Computed values

## ordered In0.75Ga0.25P (I-42m, No. 121), wavelength: 2090
at 2090 nm, r2SCAN carried to HSE06's gap by Miller's rule results
highest phase-matchable effective SHG coefficient at 2090 nm: 0.00 pm/V
phase-matched figure of merit d_eff²/n³ at 2090 nm: 0.00 pm²/V²
orientationally averaged second-order non-linear coefficient d for a 2090 nm pump: 50.99 pm/V
max. d_SHG (all polarizations parallel, λ = 2090 nm): 69.66 pm/V

## AlNaS2 (Pna2_1, No. 33), wavelength: 2090
at 2090 nm, r2SCAN carried to HSE06's gap by Miller's rule results
highest phase-matchable effective SHG coefficient at 2090 nm: 0.00 pm/V
phase-matched figure of merit d_eff²/n³ at 2090 nm: 0.00 pm²/V²
orientationally averaged second-order non-linear coefficient d for a 2090 nm pump: 1.76 pm/V
max. d_SHG (all polarizations parallel, λ = 2090 nm): 2.47 pm/V